monoclinic ScHf5N6 (C2/m) was studied in r2SCAN (remark: without LO-TO splitting), where its highest Γ-point phonon frequency equals 533 cm-1.

tetragonal Ti2Ni2Sn (P42/mnm) was studied in r2SCAN (remark: without LO-TO splitting), where its highest Γ-point phonon frequency equals 281 cm-1.

Within r²SCAN+U, rhombohedral ordered W0.5Mo0.5F3 (R-3) (remark: without LO-TO splitting) is found to have a highest Γ-point phonon frequency of 617 cm-1.

orthorhombic potassium tritelluride (Pnma) was studied in r²SCAN+rVV10 (remark: without LO-TO splitting), where its highest Γ-point phonon frequency equals 160 cm-1.

cubic UFe4P12 (Im-3) was studied in r2SCAN (remark: without LO-TO splitting), where its highest Γ-point phonon frequency equals 414 cm-1.

tetragonal ordered In0.5Al0.5P (I-42d) was studied in r2SCAN (remark: without LO-TO splitting), where its highest Γ-point phonon frequency equals 439 cm-1.

rhombohedral Bi3In3Se8 (R-3m) was studied in r²SCAN+rVV10 (remark: without LO-TO splitting), where its highest Γ-point phonon frequency equals 189 cm-1.

Within r2SCAN, rhombohedral Ca3SiO5 (R3m) (remark: has imaginary modes; without LO-TO splitting) is found to have a highest Γ-point phonon frequency of 1025 cm-1.

Within r²SCAN+rVV10, orthorhombic AACH (Pnma) (remark: without LO-TO splitting) is found to have a highest Γ-point phonon frequency of 3589 cm-1.

triclinic Bi2MgF12 (P-1) was studied in r²SCAN+rVV10 (remark: without LO-TO splitting), where its highest Γ-point phonon frequency equals 602 cm-1.

Within r2SCAN, monoclinic Ca5CuO6 (C2/m) (remark: without LO-TO splitting) is found to have a highest Γ-point phonon frequency of 498 cm-1.

monoclinic manganese(IV) carbonate (P21/c) was studied in r²SCAN+U (remark: without LO-TO splitting), where its highest Γ-point phonon frequency equals 1554 cm-1.

Within r²SCAN+U, rhombohedral SrMn(SO4)2 (R-3) (remark: without LO-TO splitting) is found to have a highest Γ-point phonon frequency of 1173 cm-1.

Within r²SCAN+rVV10, trigonal ordered Cd0.5Zn0.5Te (P3m1) (remark: without LO-TO splitting) is found to have a highest Γ-point phonon frequency of 176 cm-1.

monoclinic Cu2HgSnTe2S2 (C2) was studied in r²SCAN+rVV10 (remark: without LO-TO splitting), where its highest Γ-point phonon frequency equals 314 cm-1.

Within r²SCAN+rVV10, monoclinic MoSbOF9 (P21/c) (remark: without LO-TO splitting) is found to have a highest Γ-point phonon frequency of 1091 cm-1.